Calculated properties

the aqueous equilibrium [Pd(NH3)3(H2O)]²⁺ ⇌ [Pd(NH3)3(OH)]⁺ + H⁺ / r²SCAN-D4/SMD//B3LYP-D4 with no outer waters and a literature proton hydration energy (remark: the same calculation in ωB97M-V/SMD missed its lab check; the method's mean absolute error on like measurements is 4.0 log units) / pKa at 25 °C: 5.1
loss of H⁺ from [TiO(C2H4O2)(H2O)4]²⁺ to form [TiO(C2H3O2)(H2O)4]⁺ in aqueous solution, ligand, in any protonation state: acetate / PBE0-D3(BJ)/SMD//B3LYP-D4 with 12 explicit outer waters (remark: the same calculation in ωB97M-V/SMD missed its lab check; the method's mean absolute error on like measurements is 2.2 log units) / pKa at 25 °C: -1.4
[Ga(NH2OH)(H2O)5]3+ = [Ga(NH2OH)(OH)(H2O)4]2+ + H+ (aqueous), ligand, in any protonation state: hydroxylamine / DLPNO-CCSD(T)/CBS//B3LYP-D4 plus ωB97M-V/SMD solvation with no outer waters and a literature proton hydration energy (remark: the same calculation in ωB97M-V/SMD missed its lab check; the method's mean absolute error on like measurements is 4.4 log units) / pKa at 25 °C: -3.4
aqueous equilibrium [Ce(HO2)(H2O)7]³⁺ ⇌ [Ce(O2)(H2O)6]²⁺ + H2O + H⁺, ligand, in any protonation state: peroxide / PBE0-D3(BJ)/SMD//B3LYP-D4 with 12 explicit outer waters (remark: the same calculation in ωB97M-V/SMD missed its lab check; the method's mean absolute error on like measurements is 2.2 log units) / pKa at 25 °C: -1.9
the aqueous equilibrium [Sn(C3H4N2)(H2O)3]²⁺ ⇌ [Sn(C3H4N2)(OH)(H2O)]⁺ + H2O + H⁺, ligand, in any protonation state: imidazole / ωB97M-V/SMD//B3LYP-D4 with 12 explicit outer waters plus a DLPNO-CCSD(T) correction found without them (remark: the same calculation in ωB97M-V/SMD missed its lab check; the method's mean absolute error on like measurements is 1.9 log units) / pKa at 25 °C: -1.2
reaction [RuF(OH)3(H2O)2](aq) ⇌ [RuF(OH)4(H2O)]⁻(aq) + H⁺(aq) / PBE0-D3(BJ)/SMD//B3LYP-D4 with no outer waters and a literature proton hydration energy (remark: the same calculation in ωB97M-V/SMD missed its lab check; the method's mean absolute error on like measurements is 4.1 log units) / pKa at 25 °C: 8.1
reaction [Cu(OH)3(H2O)]⁻(aq) ⇌ [Cu(OH)4]²⁻(aq) + H⁺(aq) / LC-ωPBE-D3(BJ)/SMD//B3LYP-D4 with no outer waters and a literature proton hydration energy (remark: the same calculation in ωB97M-V/SMD missed its lab check; the method's mean absolute error on like measurements is 4.1 log units) / pKa at 25 °C: 18.0
the aqueous equilibrium [BF(OH)3]⁻ ⇌ [BOF(OH)2]²⁻ + H⁺ / DLPNO-CCSD(T)/CBS//B3LYP-D4 plus ωB97M-V/SMD solvation with no outer waters and a literature proton hydration energy (remark: the same calculation in ωB97M-V/SMD missed its lab check; the method's mean absolute error on like measurements is 4.4 log units) / pKa at 25 °C: 31.7